First-principles data

Au on Ga's site in Ga7AlAs8 (F-43m) (an ordered alloy, on the 4a site with 4 As neighbours at a mean 2.46 Å) was studied in G0W0 from r2SCAN + r2SCAN relaxation energies (remark: spin-orbit coupling matters here, and is left out; less sure for a partly filled d or f shell; not converged with the cell's size; not checked against measurements), where its charge-state transition level (-/2-) referenced to the VBM equals 0.99 eV.

Within HSE06, Mg on Si's site next to N on C's site in 4H-SiC (P63mc) (in its lowest form at each charge) (remark: not checked against measurements) is found to have a charge-state transition level (0/-) referenced to the VBM of 0.75 eV, a pressure dependence of the (0/-1) level above E$_V$, d(E$_T$ − E$_V$)/dP of 1 meV/GPa and a pressure coefficient of the (0/-1) transition level relative to the conduction band, as depth below the CBM of 1 meV/GPa.

Pb on Dy's site in Dy2O3 (Ia-3) (on the 8a site with 6 O neighbours at a mean 2.28 Å) was studied in DD-RSH-CAM (remark: spin-orbit coupling matters here, and is left out; a charge may not be stable; the host's gap may be too wide; this method missed its lab check; 4f levels left out), where its charge-state transition level (-/2-) referenced to the VBM equals 6.41 eV, its charge-state transition level (-/2-) under the CBM equals 0.31 eV, its charge-state transition level (2-/3-) referenced to the VBM equals 6.53 eV and its charge-state transition level (2-/3-) under the CBM equals 0.19 eV.

As on N's site next to a vacancy of N in wurtzite GaN (P63mc) (net spin 0 μB at charge +3 and 1 μB at charge +2, in a metastable form at charge +2) was studied in HISS (remark: one charge is never the lowest (negative U); this method missed its lab check), where its charge-state transition level (3+/2+) referenced to the VBM equals 1.00 eV and its charge-state transition level (3+/2+) under the CBM equals 3.06 eV.

The (S$_{O}$–Vac$_{O}$) defect complex in monoclinic HfO$_2$ (No. 14) (O sites: CN = 3 to Hf, d$_{avg}$ = 2.08 Å, and CN = 3 to Hf, d$_{avg}$ = 2.08 Å, M = 1 μB (q = +3), 0 μB (q = +2), metastable at q = +2) was studied in HSE06 (remark: it has rearranged away from the named sites; one charge is never the lowest (negative U)), where its charge-state transition level (3+/2+) referenced to the VBM equals 1.11 eV and its charge-state transition level (3+/2+) under the CBM equals 4.61 eV.

Within HSE06, a Ta$_{Bi}$ center in rhombohedral Bi$_2$Te$_3$ (remark: spin-orbit coupling matters here, and is left out; less sure for a partly filled d or f shell; a charge may not be stable; this method missed its lab check) is found to have a charge-state transition level (2+/+) referenced to the VBM of 0.54 eV, a charge-state transition level (2+/+) under the CBM of 0.32 eV, a charge-state transition level (+/0) referenced to the VBM of 0.75 eV and a charge-state transition level (+/0) under the CBM of 0.12 eV.

Within DD-RSH-CAM, a Br dopant on an As site in CuAu-ordered GaAlAs₂ (#115) (atomically ordered alloy) (remark: a charge may not be stable) is found to have a charge-state transition level (2+/+) referenced to the VBM of 1.51 eV, a charge-state transition level (2+/+) under the CBM of 0.50 eV, a charge-state transition level (+/0) referenced to the VBM of 1.51 eV, a charge-state transition level (+/0) under the CBM of 0.50 eV, a charge-state transition level (0/2-) referenced to the VBM of 1.99 eV and a charge-state transition level (0/2-) under the CBM of 0.03 eV.

an extra Ni atom in amorphous SiO2 of ordinary density, built by bond switching (mean over cells' lowest sites) was studied in r2SCAN+rVV10 on r2SCAN geometries (remark: not checked against measurements; the glass is a bond-switching model), where its charge-state transition level (2+/+) referenced to the VBM equals 1.53 eV, its charge-state transition level (+/0) referenced to the VBM equals 3.68 eV and its charge-state transition level (0/-) referenced to the VBM equals 5.03 eV.